Simulation summary

Crystal; System; Functional; Remark; Gibbs free energy of association of the separated reactants into the reactant complex at 25 °C [kJ/mol]; G(TS1) − G(separated reactants) for P–O bond formation with H transfer at 25 °C [kJ/mol]; ΔG of the first intermediate (adduct) vs. separated reactants at 25 °C [kJ/mol]; Relative Gibbs energy of the adduct INT2 (25 °C, separated reactants as zero) [kJ/mol]; G_rel of TS3 (breaking P···F bond, 2 H transfers, zero at separated reactants, 25 °C) [kJ/mol]; ΔG of the product complex vs. separated reactants (25 °C) [kJ/mol]
aqueous reaction of [PH(O)2-F]⁻ with H3O⁺ that splits the P-F bond by acid hydrolysis; explicit solvation by 3 further H2O, 1 mol dm⁻³ etchant, by an associative mechanism; PBE0-D3(BJ)/SMD//B3LYP-D4; "this method missed its lab check; probably too high, as the hydronium must stay beside the bond"; -1.3; 83.7; 84.4; 52.8; 70.1; -13.1